uncovered (110) face of molybdenum, band of the scissor of CH2 bonded to C and S (one mode per cell) at the reacting site after the step EtSH → SEt* + H* (EtSH dissociates at a bond to H), lateral cell size 1.1 nm² by rev-vdW-DF2 (remark: such values missed their lab check in r2SCAN+rVV10; the product may have lower forms) -> harm. freq. 1403 cm⁻¹
H-terminated Si(110) (apart from the reaction site), band of the twist of SiH2 bonded to C and Si (mixed with the rock of CH3 bonded to Si; bend of SiH bonded to three Si; one mode per cell) at the reacting site after the step SiH3CH3(g) → SiH2CH3* + H* (at two bonded surface atoms (bare Si and bare Si)), lateral cell size 1.3 nm² by rev-vdW-DF2 (remark: the product may have lower forms) -> harm. freq. 592 cm⁻¹
β-Si3N4(0001) (NH2: 6.0 nm⁻², NH: 6.0 nm⁻²), band of the symmetric N-H stretch of NH2 bonded to Si (one mode per cell) at the reacting site before the step N-HfCl3* + NH3 → N-HfCl2(NH2)* + HCl (earlier: HfCl4 binds at N-H and loses Cl as HCl), lateral cell size 1.5 nm² by r²SCAN+rVV10 (remark: such values missed their lab check in r2SCAN+rVV10) -> harm. freq. 3549 cm⁻¹, anharmonic wavenumber estimated from a Morse potential 3392 cm⁻¹, ω_harm (D in place of H) 2568 cm⁻¹
germanium, interstitial hydrogen atom (H_i), at the measured lattice, charge +1, D3d symmetry, local vibrational mode: the highest of 2, an asymmetric Ge-H-Ge stretch by DFT (PBEsol) (remark: rough, as the stretch pulls hard on its neighbours) -> ω_harm (64-site cell, 1 k-point) 1842 cm⁻¹